Calculated properties

[r2SCAN] Ca2Pt6Ge in C2/m: lowest plasma frequency ω_p along any direction = 2.64 eV, largest principal plasma frequency = 4.05 eV, a-axis plasma energy ħω_p = 4.03 eV, plasma frequency for light polarized along b = 3.59 eV, ω_p,c = 2.66 eV, root mean square Fermi velocity = 4.97 10⁵ m/s
[r2SCAN] Si3Ti2Zr3 in P6_3/mcm: lowest plasma frequency ω_p along any direction = 2.02 eV, largest principal plasma frequency = 2.38 eV, a-axis plasma energy ħω_p = 2.38 eV, plasma frequency for light polarized along b = 2.38 eV, ω_p,c = 2.02 eV, root mean square Fermi velocity = 2.99 10⁵ m/s
[r2SCAN] HfScSi2 in Amm2: lowest plasma frequency ω_p along any direction = 2.73 eV, largest principal plasma frequency = 4.59 eV, a-axis plasma energy ħω_p = 4.59 eV, plasma frequency for light polarized along b = 2.73 eV, ω_p,c = 2.94 eV, root mean square Fermi velocity = 4.74 10⁵ m/s
[r2SCAN] L12 FeNi3: lowest plasma frequency ω_p along any direction = 6.86 eV, largest principal plasma frequency = 6.86 eV, a-axis plasma energy ħω_p = 6.86 eV, plasma frequency for light polarized along b = 6.86 eV, ω_p,c = 6.86 eV, root mean square Fermi velocity = 5.68 10⁵ m/s